First-principles data

Q: What does r2SCAN give for tetragonal Hf<sub>3</sub>Tc<sub>2</sub>In (P4/mmm)?
A: The Hf 5d orbital occupancy per atom is 3.0, the normalized first moment of the occupied Hf 5d projected density of states about E<sub>F</sub> is -2.26 eV, the Tc 4d orbital occupancy per atom is 6.2, the normalized first moment of the occupied Tc 4d projected density of states about E<sub>F</sub> is -2.00 eV, the In 5s orbital occupancy per atom is 1.1 and the normalized first moment of the occupied In 5s projected density of states about E<sub>F</sub> is -6.39 eV.

Task: estimate the r2SCAN result for orthorhombic Ba<sub>3</sub>Ag<sub>2</sub>Ge<sub>3</sub> (Cmcm).
Answer: Ge 4p orbital occupancy per atom 3.6 and normalized first moment of the occupied Ge 4p projected density of states about E<sub>F</sub> -1.64 eV

Task: estimate the r2SCAN result for orthorhombic CuHg<sub>3</sub>S<sub>4</sub> (Pmn2<sub>1</sub>).
Answer: Cu 3d orbital occupancy per atom 9.6, normalized first moment of the occupied Cu 3d projected density of states about E<sub>F</sub> -2.13 eV, Hg 5d orbital occupancy per atom 9.9, normalized first moment of the occupied Hg 5d projected density of states about E<sub>F</sub> -6.56 eV, S 3p orbital occupancy per atom 5.0 and normalized first moment of the occupied S 3p projected density of states about E<sub>F</sub> -2.88 eV

Q: What does r2SCAN+U+rVV10 give for CrH2P3O10·2H2O (P2/c)?
A: The O 2p orbital occupancy per atom is 5.0 and the O 2p-band center vs. VBM (occupied states) is -4.04 eV.

Q: What does r2SCAN give for tetragonal TaVMo (P4/nmm)?
A: The Ta 5d orbital occupancy per atom is 4.0, the normalized first moment of the occupied Ta 5d projected density of states about E<sub>F</sub> is -2.07 eV, the V 3d orbital occupancy per atom is 3.9, the normalized first moment of the occupied V 3d projected density of states about E<sub>F</sub> is -1.38 eV, the Mo 4d orbital occupancy per atom is 5.4 and the normalized first moment of the occupied Mo 4d projected density of states about E<sub>F</sub> is -2.06 eV.

Q: What does r2SCAN give for La3Ni2RhPt6 (R-3m)?
A: The Rh 4d orbital occupancy per atom is 8.3, the normalized first moment of the occupied Rh 4d projected density of states about E<sub>F</sub> is -2.28 eV, the Pt 5d orbital occupancy per atom is 8.9 and the normalized first moment of the occupied Pt 5d projected density of states about E<sub>F</sub> is -3.65 eV.

Q: What does r2SCAN give for La5Sc4Au4 (I4/m)?
A: The La 5d orbital occupancy per atom is 2.4, the normalized first moment of the occupied La 5d projected density of states about E<sub>F</sub> is -1.44 eV, the La 4f orbital occupancy per atom is 0.1, the normalized first moment of the occupied La 4f projected density of states about E<sub>F</sub> is -1.33 eV, the Sc 3d orbital occupancy per atom is 1.8 and the normalized first moment of the occupied Sc 3d projected density of states about E<sub>F</sub> is -1.25 eV.

Q: What does r2SCAN give for Chevrel-phase MgMo<sub>3</sub>Se<sub>4</sub> (P-1)?
A: The Mo 4d orbital occupancy per atom is 5.2, the Mo 4d-band center vs. VBM (occupied states) is -2.44 eV, the Se 4p orbital occupancy per atom is 4.6 and the Se 4p-band center vs. VBM (occupied states) is -3.52 eV.